Computed values

r2SCAN shifted to the HSE06 gap predicts that monoclinic LuP3O9 (lutetium metaphosphate) (Cc, monoclinic) has a photon energy at which the direct absorption coefficient reaches 1 μm⁻¹ of 8.42 eV, a theoretical E_onset − E_g of 0.78 eV, a photon energy at which the direct absorption coefficient reaches 10 μm⁻¹ of 9.17 eV, an α_dir(589 nm) of 0.00 per μm and a limiting efficiency of a 0.5-micrometre-thick solar cell based on the direct absorption spectrum of 0.0 %.
r2SCAN+U+rVV10 shifted to the HSE06 gap predicts that rhombohedral Ag2Cl6MoTl (R-3, rhombohedral) has a photon energy at which the direct absorption coefficient reaches 1 μm⁻¹ of 3.63 eV, a theoretical E_onset − E_g of 0.14 eV, a photon energy at which the direct absorption coefficient reaches 10 μm⁻¹ of 4.50 eV, an α_dir(589 nm) of 0.00 per μm and a limiting efficiency of a 0.5-micrometre-thick solar cell based on the direct absorption spectrum of 0.8 %.
r2SCAN+rVV10 shifted to the HSE06 gap gives (H3O)HSO4 (P21/c) a photon energy at which the direct absorption coefficient reaches 1 μm⁻¹ of 8.97 eV, a theoretical E_onset − E_g of 1.09 eV, a photon energy at which the direct absorption coefficient reaches 10 μm⁻¹ of 9.90 eV, an α_dir(589 nm) of 0.00 per μm and a limiting efficiency of a 0.5-micrometre-thick solar cell based on the direct absorption spectrum of 0.0 %.
r2SCAN shifted to the HSE06 gap+SOC gives rhombohedral Br8CaPb3 (R-3m, rhombohedral) a photon energy at which the direct absorption coefficient reaches 1 μm⁻¹ of 3.28 eV, a theoretical E_onset − E_g of 0.10 eV, a photon energy at which the direct absorption coefficient reaches 10 μm⁻¹ of 3.61 eV, an α_dir(589 nm) of 0.00 per μm and a limiting efficiency of a 0.5-micrometre-thick solar cell based on the direct absorption spectrum of 2.3 %.
r2SCAN shifted to the HSE06 gap predicts that triclinic C2CsGdO6 (P-1, triclinic) has a photon energy at which the direct absorption coefficient reaches 1 μm⁻¹ of 6.76 eV, a theoretical E_onset − E_g of 0.08 eV, a photon energy at which the direct absorption coefficient reaches 10 μm⁻¹ of 7.91 eV, an α_dir(589 nm) of 0.00 per μm and a limiting efficiency of a 0.5-micrometre-thick solar cell based on the direct absorption spectrum of 0.0 %.
r2SCAN+rVV10 shifted to the HSE06 gap predicts that monoclinic Ba2Br6Ge (P21/c, monoclinic) has a photon energy at which the direct absorption coefficient reaches 1 μm⁻¹ of 4.06 eV, a theoretical E_onset − E_g of 0.24 eV, a photon energy at which the direct absorption coefficient reaches 10 μm⁻¹ of 4.26 eV, an α_dir(589 nm) of 0.00 per μm and a limiting efficiency of a 0.5-micrometre-thick solar cell based on the direct absorption spectrum of 0.0 %.
r2SCAN shifted to the HSE06 gap+SOC gives monoclinic HLiO3PTl (C2, monoclinic) a photon energy at which the direct absorption coefficient reaches 1 μm⁻¹ of 4.88 eV, a theoretical E_onset − E_g of 0.14 eV, a photon energy at which the direct absorption coefficient reaches 10 μm⁻¹ of 4.92 eV, an α_dir(589 nm) of 0.00 per μm and a limiting efficiency of a 0.5-micrometre-thick solar cell based on the direct absorption spectrum of 0.0 %.
r2SCAN shifted to the HSE06 gap+SOC gives Li2U4W4O25 (C2/c) a photon energy at which the direct absorption coefficient reaches 1 μm⁻¹ of 3.66 eV, a theoretical E_onset − E_g of 0.15 eV, a photon energy at which the direct absorption coefficient reaches 10 μm⁻¹ of 4.17 eV, an α_dir(589 nm) of 0.00 per μm and a limiting efficiency of a 0.5-micrometre-thick solar cell based on the direct absorption spectrum of 0.7 %.
r2SCAN+U shifted to the HSE06 gap gives MgNiO2 (R-3m) a photon energy at which the direct absorption coefficient reaches 1 μm⁻¹ of 5.32 eV, a theoretical E_onset − E_g of 0.18 eV, a photon energy at which the direct absorption coefficient reaches 10 μm⁻¹ of 5.45 eV, an α_dir(589 nm) of 0.00 per μm and a limiting efficiency of a 0.5-micrometre-thick solar cell based on the direct absorption spectrum of 0.0 %.
r2SCAN+rVV10 shifted to the HSE06 gap gives tetragonal Cl4K2Se (I4/mmm, tetragonal) a photon energy at which the direct absorption coefficient reaches 1 μm⁻¹ of 3.70 eV, a theoretical E_onset − E_g of 0.40 eV, a photon energy at which the direct absorption coefficient reaches 10 μm⁻¹ of 4.72 eV, an α_dir(589 nm) of 0.00 per μm and a limiting efficiency of a 0.5-micrometre-thick solar cell based on the direct absorption spectrum of 0.9 %.
r2SCAN shifted to the HSE06 gap gives orthorhombic Cu2O5Y2 (Pna21, orthorhombic) a photon energy at which the direct absorption coefficient reaches 1 μm⁻¹ of 3.65 eV, a theoretical E_onset − E_g of 0.03 eV, a photon energy at which the direct absorption coefficient reaches 10 μm⁻¹ of 4.40 eV, an α_dir(589 nm) of 0.00 per μm and a limiting efficiency of a 0.5-micrometre-thick solar cell based on the direct absorption spectrum of 0.6 %.
r2SCAN+U shifted to the HSE06 gap predicts that monoclinic O6SbVY (Cc, monoclinic) has a photon energy at which the direct absorption coefficient reaches 1 μm⁻¹ of 3.00 eV, a theoretical E_onset − E_g of 0.16 eV, a photon energy at which the direct absorption coefficient reaches 10 μm⁻¹ of 3.06 eV, an α_dir(589 nm) of 0.00 per μm and a limiting efficiency of a 0.5-micrometre-thick solar cell based on the direct absorption spectrum of 3.2 %.
r2SCAN+U shifted to the HSE06 gap predicts that tetragonal Ca8CoO28Si8Zn3 (P-4, tetragonal) has a photon energy at which the direct absorption coefficient reaches 1 μm⁻¹ of 5.14 eV, a theoretical E_onset − E_g of 0.69 eV, a photon energy at which the direct absorption coefficient reaches 10 μm⁻¹ of 6.81 eV, an α_dir(589 nm) of 0.00 per μm and a limiting efficiency of a 0.5-micrometre-thick solar cell based on the direct absorption spectrum of 0.0 %.
r2SCAN+rVV10 shifted to the HSE06 gap predicts that orthorhombic F2Fr5NbO4 (Amm2, orthorhombic) has a photon energy at which the direct absorption coefficient reaches 1 μm⁻¹ of 5.20 eV, a theoretical E_onset − E_g of 0.67 eV, a photon energy at which the direct absorption coefficient reaches 10 μm⁻¹ of 6.56 eV, an α_dir(589 nm) of 0.00 per μm and a limiting efficiency of a 0.5-micrometre-thick solar cell based on the direct absorption spectrum of 0.0 %.
r2SCAN+U shifted to the HSE06 gap predicts that triclinic CoDy2O14S2Te2 (P-1, triclinic) (remark: 4f levels left out) has a photon energy at which the direct absorption coefficient reaches 1 μm⁻¹ of 5.20 eV, a theoretical E_onset − E_g of 0.46 eV, a photon energy at which the direct absorption coefficient reaches 10 μm⁻¹ of 6.07 eV, an α_dir(589 nm) of 0.00 per μm and a limiting efficiency of a 0.5-micrometre-thick solar cell based on the direct absorption spectrum of 0.0 %.
r2SCAN shifted to the HSE06 gap predicts that triclinic Gd4O12Zr3 (P1, triclinic) has a photon energy at which the direct absorption coefficient reaches 1 μm⁻¹ of 5.92 eV, a theoretical E_onset − E_g of 0.19 eV, a photon energy at which the direct absorption coefficient reaches 10 μm⁻¹ of 6.20 eV, an α_dir(589 nm) of 0.00 per μm and a limiting efficiency of a 0.5-micrometre-thick solar cell based on the direct absorption spectrum of 0.0 %.
r2SCAN shifted to the HSE06 gap predicts that CsC2N5 (C2/c) has a photon energy at which the direct absorption coefficient reaches 1 μm⁻¹ of 5.77 eV, a theoretical E_onset − E_g of 0.17 eV, a photon energy at which the direct absorption coefficient reaches 10 μm⁻¹ of 5.92 eV, an α_dir(589 nm) of 0.00 per μm and a limiting efficiency of a 0.5-micrometre-thick solar cell based on the direct absorption spectrum of 0.0 %.
r2SCAN+U shifted to the HSE06 gap predicts that tetragonal O7RaSi2V (I4/mmm, tetragonal) has a photon energy at which the direct absorption coefficient reaches 1 μm⁻¹ of 5.17 eV, a theoretical E_onset − E_g of 1.01 eV, a photon energy at which the direct absorption coefficient reaches 10 μm⁻¹ of 6.53 eV, an α_dir(589 nm) of 0.00 per μm and a limiting efficiency of a 0.5-micrometre-thick solar cell based on the direct absorption spectrum of 0.0 %.
r2SCAN+rVV10 shifted to the HSE06 gap gives C10H20O2 (P21) a photon energy at which the direct absorption coefficient reaches 1 μm⁻¹ of 7.43 eV, a theoretical E_onset − E_g of 0.22 eV, a photon energy at which the direct absorption coefficient reaches 10 μm⁻¹ of 8.42 eV, an α_dir(589 nm) of 0.00 per μm and a limiting efficiency of a 0.5-micrometre-thick solar cell based on the direct absorption spectrum of 0.0 %.
r2SCAN shifted to the HSE06 gap predicts that monoclinic B2K2La2O7 (P21/c, monoclinic) has a photon energy at which the direct absorption coefficient reaches 1 μm⁻¹ of 6.22 eV, a theoretical E_onset − E_g of 0.35 eV, a photon energy at which the direct absorption coefficient reaches 10 μm⁻¹ of 6.55 eV, an α_dir(589 nm) of 0.00 per μm and a limiting efficiency of a 0.5-micrometre-thick solar cell based on the direct absorption spectrum of 0.0 %.
r2SCAN+rVV10 shifted to the HSE06 gap gives monoclinic Ac2Na3PuSe6 (C2/m, monoclinic) a photon energy at which the direct absorption coefficient reaches 1 μm⁻¹ of 3.08 eV, a theoretical E_onset − E_g of 0.53 eV, a photon energy at which the direct absorption coefficient reaches 10 μm⁻¹ of 4.18 eV, an α_dir(589 nm) of 0.00 per μm and a limiting efficiency of a 0.5-micrometre-thick solar cell based on the direct absorption spectrum of 2.1 %.
r2SCAN+rVV10 shifted to the HSE06 gap predicts that trigonal FPSi (P3m1, trigonal) has a photon energy at which the direct absorption coefficient reaches 1 μm⁻¹ of 4.00 eV, a theoretical E_onset − E_g of 0.64 eV, a photon energy at which the direct absorption coefficient reaches 10 μm⁻¹ of 4.67 eV, an α_dir(589 nm) of 0.00 per μm and a limiting efficiency of a 0.5-micrometre-thick solar cell based on the direct absorption spectrum of 0.1 %.
r2SCAN+rVV10 shifted to the HSE06 gap gives triclinic Br8Li2PaSr (P-1, triclinic) a photon energy at which the direct absorption coefficient reaches 1 μm⁻¹ of 4.64 eV, a theoretical E_onset − E_g of 1.38 eV, a photon energy at which the direct absorption coefficient reaches 10 μm⁻¹ of 5.92 eV, an α_dir(589 nm) of 0.00 per μm and a limiting efficiency of a 0.5-micrometre-thick solar cell based on the direct absorption spectrum of 0.2 %.
r2SCAN+U shifted to the HSE06 gap gives KZrVF7 (Pnna) a photon energy at which the direct absorption coefficient reaches 1 μm⁻¹ of 3.44 eV, a theoretical E_onset − E_g of 0.01 eV, a photon energy at which the direct absorption coefficient reaches 10 μm⁻¹ of 3.50 eV, an α_dir(589 nm) of 0.00 per μm and a limiting efficiency of a 0.5-micrometre-thick solar cell based on the direct absorption spectrum of 1.4 %.
r2SCAN shifted to the HSE06 gap+SOC gives trigonal Bi3Cl7S (P3m1, trigonal) a photon energy at which the direct absorption coefficient reaches 1 μm⁻¹ of 2.88 eV, a theoretical E_onset − E_g of 0.27 eV, a photon energy at which the direct absorption coefficient reaches 10 μm⁻¹ of 3.04 eV, an α_dir(589 nm) of 0.00 per μm and a limiting efficiency of a 0.5-micrometre-thick solar cell based on the direct absorption spectrum of 5.4 %.
r2SCAN shifted to the HSE06 gap predicts that Rb2SiH4 (P21/m) has a photon energy at which the direct absorption coefficient reaches 1 μm⁻¹ of 3.83 eV, a theoretical E_onset − E_g of 0.09 eV, a photon energy at which the direct absorption coefficient reaches 10 μm⁻¹ of 3.96 eV, an α_dir(589 nm) of 0.00 per μm and a limiting efficiency of a 0.5-micrometre-thick solar cell based on the direct absorption spectrum of 0.2 %.
r2SCAN+rVV10 shifted to the HSE06 gap gives monoclinic Cl2F2U (C2/m, monoclinic) a photon energy at which the direct absorption coefficient reaches 1 μm⁻¹ of 3.56 eV, a theoretical E_onset − E_g of 0.11 eV, a photon energy at which the direct absorption coefficient reaches 10 μm⁻¹ of 5.94 eV, an α_dir(589 nm) of 0.00 per μm and a limiting efficiency of a 0.5-micrometre-thick solar cell based on the direct absorption spectrum of 1.0 %.
r2SCAN shifted to the HSE06 gap+SOC gives FrReF8 (P4/nmm) a photon energy at which the direct absorption coefficient reaches 1 μm⁻¹ of 4.07 eV, a theoretical E_onset − E_g of 0.41 eV, a photon energy at which the direct absorption coefficient reaches 10 μm⁻¹ of 4.80 eV, an α_dir(589 nm) of 0.00 per μm and a limiting efficiency of a 0.5-micrometre-thick solar cell based on the direct absorption spectrum of 0.1 %.
r2SCAN shifted to the HSE06 gap gives Ho2Cu2O5 (Pna21) (remark: 4f levels left out) a photon energy at which the direct absorption coefficient reaches 1 μm⁻¹ of 3.66 eV, a theoretical E_onset − E_g of 0.04 eV, a photon energy at which the direct absorption coefficient reaches 10 μm⁻¹ of 4.40 eV, an α_dir(589 nm) of 0.00 per μm and a limiting efficiency of a 0.5-micrometre-thick solar cell based on the direct absorption spectrum of 0.6 %.
r2SCAN shifted to the HSE06 gap gives trigonal F6LiNaSi (P312, trigonal) a photon energy at which the direct absorption coefficient reaches 1 μm⁻¹ of 10.69 eV, a theoretical E_onset − E_g of 0.39 eV, a photon energy at which the direct absorption coefficient reaches 10 μm⁻¹ of 11.12 eV, an α_dir(589 nm) of 0.00 per μm and a limiting efficiency of a 0.5-micrometre-thick solar cell based on the direct absorption spectrum of 0.0 %.
r2SCAN+U shifted to the HSE06 gap gives orthorhombic FeLa3O6 (Cmc21, orthorhombic) a photon energy at which the direct absorption coefficient reaches 1 μm⁻¹ of 4.86 eV, a theoretical E_onset − E_g of 0.56 eV, a photon energy at which the direct absorption coefficient reaches 10 μm⁻¹ of 5.00 eV, an α_dir(589 nm) of 0.00 per μm and a limiting efficiency of a 0.5-micrometre-thick solar cell based on the direct absorption spectrum of 0.0 %.
r2SCAN+rVV10 shifted to the HSE06 gap gives monoclinic Ag2AuCsS2 (C2/m, monoclinic) a photon energy at which the direct absorption coefficient reaches 1 μm⁻¹ of 3.15 eV, a theoretical E_onset − E_g of 0.58 eV, a photon energy at which the direct absorption coefficient reaches 10 μm⁻¹ of 3.30 eV, an α_dir(589 nm) of 0.00 per μm and a limiting efficiency of a 0.5-micrometre-thick solar cell based on the direct absorption spectrum of 2.8 %.